First-principles data

compound & system & functional & remark & result \\
\hline
monoclinic HfO$_{2}$ & Ir at an interstitial site (Ir$_{i}$), net magnetization 2 μB (q = +5), 1 μB (q = +4) & r2SCAN & an unsure charge correction; one charge would lose its carrier to a band; the host itself traps this carrier about as well; this method missed its lab check & (5+/4+) defect level above the top of the valence band -0.45 eV; (5+/4+) defect level below the bottom of the conduction band 5.03 eV \\
a single W adatom on two layers of pseudomorphic Nb on W(110) & - & r2SCAN+rVV10 & not checked against measurements; the added element's arrangement is assumed & E$_{d}$ (hopping, easiest direction) 0.372 eV \\
bare (10-10) surface of GaN & etch step (*N)2(*NCl)GaCl → the surface without it + GaCl(g) (GaCl leaving; once the site has reacted with 1 Cl2), cell area 0.99 nm² & HSE06-D3(BJ)//r2SCAN+rVV10 & not checked against measurements; the product is barely a minimum & desorption energy E$_{des}$ of the volatile product 3.54 eV \\
the reaction Hacac* → acac* + H* on Al-terminated θ-CuAl2(001) & Hacac: acetylacetone (enol), acac: acetylacetonate & harmonic transition-state theory on optB88-vdW//rev-vdW-DF2 & the same calculation in rev-vdW-DF2 missed its lab check on barriers; the surface itself rearranges & log10 of the site-normalized backward rate constant in s⁻¹ at unit coverages, 300 °C 1.8 \\
Mo((CH3)3CNH)((CH3)3CN)(NH2) adsorbed on Mo/N-terminated β-Mo2N(001) & - & r2SCAN+rVV10//rev-vdW-DF2 & the same calculation in rev-vdW-DF2 missed its lab check; the program warned about an electronic state & ΔE$_{form}$ (ref. Mo(s), CH$_{4}$(g), NH$_{3}$(g), H$_{2}$(g)) 2.56 eV \\
monoclinic ZrO$_{2}$ & F-H pair (F$_{O}$–H$_{i}$), charge +1, spin 1/2, on the O site with 3 Zr at a mean 2.09 Å, about C1 symmetry, nucleus: Zr with 7 O at 2.07 to 2.31 Å, 3.31 Å from the atom with the most spin & DD-PBE0 on HSE06 geometries & not checked against measurements; this charge is never the stable one & ⁹¹Zr nuclear quadrupole coupling constant (NQCC) -21.6 MHz \\
bare TiN(100) surface & reaction Mo(cht)(CO)3 → C10H7MoO3* + H* (by C-H scission, on the surface's metal atoms; Mo(cht)(CO)3 = tricarbonyl(cycloheptatriene)molybdenum) at a full inhibitor layer of acetic acid (bound by AcOH → C2H3O2* + ½ H2; 5.6 per nm²), surface cell area 1.78 nm² & rev-vdW-DF2//r2SCAN+rVV10 & not checked against measurements; from a constrained structure, not a true saddle & energy of the transition state with respect to the separated reactants 3.63 eV; transition-state energy relative to the adsorbed state 4.12 eV; transition-state energy difference between the inhibited and uninhibited surfaces (inhibited − uninhibited, each at its best site) 3.79 eV \\
an isolated pair of neutral Li and Pd atoms & lowest electronic state found, head-on collision, by centre-of-mass energy & scalar-relativistic ωB97M-V & not checked against measurements & internuclear separation at closest approach for E = 1 eV 1.547 angstrom; internuclear separation at closest approach for E = 3 eV 1.399 angstrom; internuclear separation at closest approach for E = 10 eV 1.171 angstrom; internuclear separation at closest approach for E = 30 eV 0.949 angstrom; internuclear separation at closest approach for E = 100 eV 0.705 angstrom; internuclear separation at closest approach for E = 300 eV 0.500 angstrom \\